r2SCAN ΔSCF on r2SCAN+rVV10 geometries predicts that a Zn atom (in C2H5Zn; bonded to C, and to 2 O of the surface) of reacted ZnEt2 (split into C2H5Zn (on O) and C2H5 (on In)) on clean amorphous InGaZnO4 (surface concentration Γ = 0.86 nm⁻²) (remark: its lab check passed, but had no case like this; one small patch, and a learned potential made the glass; other products may be lower) has a Zn 2p3/2 chemical shift referenced to the substrate's own Zn 2p3/2 line of 0.06 eV, an initial-state term of ΔE_B(Zn 2p3/2) relative to the substrate line of 0.25 eV and a Zn 2p3/2 final-state shift vs. the substrate line of -0.19 eV.
r2SCAN ΔSCF on r2SCAN+rVV10 geometries gives a surface Zn atom (bonded to 3 O; 1.6 Å below the adsorbate-free surface's top heavy atom; one of 2 alike) beside intact adsorbed aniline on (0001) face of wurtzite-structure ZnO after hydroxylation, carrying 5.6 OH bridges per nm² (surface concentration Γ = 0.92 nm⁻²) (remark: the slab has an unscreened polarization field; the slab's own field lowers the top's lines by roughly 0.2 eV against the substrate's; a bond of the surface opens) a Zn 2p3/2 chemical shift referenced to the substrate's own Zn 2p3/2 line of 0.73 eV and an initial-state term of ΔE_B(Zn 2p3/2) relative to the substrate line of 0.83 eV.